Computed values

Compound & Space group & System & measured & Functional & Remark & Result \\
\hline
Sn2SSe (11-20) & No. 166 & 4.1 Å thick layer & - & HSE & - & ionization energy 5.2 eV \\
Cd3MnZn2O6 & Cm & - & - & GGA-PBE & - & mean distance from Zn to its 4 nearest neighbours 2.026 Å; mean distance from Mn to its 4 nearest neighbours 2.044 Å \\
Ba2P & No. 166 & - & - & WC & - & computed band gap 0.0 eV \\
AlCu & No. 187 & - & AlCu (η, C2/m): density 5.31 g/cm³ & GGA-PBE & - & lattice constant a 2.794 Å; lattice constant c 4.053 Å; density 5.485 g/cm³; mean distance to the nearest neighbour 2.590 Å; shortest distance between two atoms 2.590 Å \\
CoAu3Cu2Sn6 & No. 164 & - & - & PET-OMat-S (machine-learned potential) & - & formation energy -0.1 eV/atom \\
Pb2Zr2Se5S & No. 6 & - & - & rev-vdW-DF2 & - & density 6.329 g/cm³; mean distance to the nearest neighbour 2.702 Å; lattice constant a 6.660 Å; lattice constant b 3.848 Å; lattice constant c 10.71 Å; β of the conventional cell 101.9 ° \\
metallic rhodium & - & neutral boron at an interstitial site, supercell of 27 atoms & - & r²SCAN & - & density of states within about 0.4 eV of the Fermi level 1.312 states/eV per atom \\
AlIn2GaN4 & No. 8 & - & - & GGA-PBEsol & - & energy of mixing from In3GaN4 and Al3GaN4 in the Pm structure 42.47 meV/atom \\
Sn5Ge3Si2 & No. 8 & indium at the tin position (next to 4 Sn), 1 in every 15 substituted & - & SCAN & - & density of states within about 0.4 eV of the Fermi level 0.113 states/eV per atom \\
TeSe (110) & No. 123 & 11.6 Å thick layer & - & MS2 & - & density of states within about 0.2 eV of the Fermi level 0.502 states/eV per atom \\
cotunnite-type calcium hydride (010) & No. 62 & 5.4 Å thick layer & - & GGA-PBE & - & electron affinity 1.2 eV \\
W2MoGe6 & No. 21 & - & - & DFT-LDA & - & formation energy 0.0 eV/atom \\
hexagonal nickel(II) telluride (10-10) & - & 10.3 Å thick layer & - & GGA-PBEsol & - & work function 4.7 eV \\
IrNi3 (11-20) & No. 166 & 5.2 Å thick layer & - & r2SCAN+rVV10 & - & net magnetic moment 0.8 μB/atom \\
CsCl-type LiAg & - & - & - & GGA-PBEsol & doubtful: the cell and its end members may not have kept one structure & energy of mixing from Li and Ag in the Im-3m structure -198.1 meV/atom \\
AgP2BiS6 & - & silicon at the phosphorus position (site 1 of 2) in a sheet, 1 in every 6 substituted & - & HSE & doubtful & ionization energy 6.8 eV \\
Al2SeS & No. 187 & - & - & rev-vdW-DF2 & - & computed widest gap near the Fermi level 1.221 eV; computed gap between filled and empty levels 1.221 eV \\
Al6As4SbP (010) & No. 8 & 12.3 Å thick layer & - & GGA-PBE & - & mean distance to the nearest neighbour 2.452 Å; distance between the film's outermost nuclei 10.77 Å; shortest distance between two atoms 2.391 Å \\
TiSSe & - & nanosheet & - & r²SCAN & - & ionization energy 6.5 eV \\
NaZn13 & No. 226 & neutral zinc vacancy (10-fold site), supercell of 28 atoms & - & GGA-PBEsol & - & mean outward shift of the defect site's first shell of neighbours -0.066 Å; largest shift of a host atom 0.164 Å \\
Ta2NbGe6 & - & slab model of the (001) surface, ~14 Å slab cut parallel to the {0001} planes of the hexagonal parent structure & - & rev-vdW-DF2 & - & density of states within about 0.2 eV of the Fermi level 0.643 states/eV per atom \\
HfSnS2Se2 & No. 156 & antimony at the sulfur position (next to 3 Hf), 1 in every 8 substituted & - & r2SCAN+rVV10 & doubtful: it includes the strain energy of another functional's geometry & substitution energy 3.5 eV \\
VW3Si8 (010) & No. 71 & 7.9 Å thick layer & - & r2SCAN+rVV10 & - & density of states within about 0.2 eV of the Fermi level 0.585 states/eV per atom \\
YAl2 & Fd-3m & - & - & r²SCAN & - & density of states within about 0.4 eV of the Fermi level 0.468 states/eV per atom \\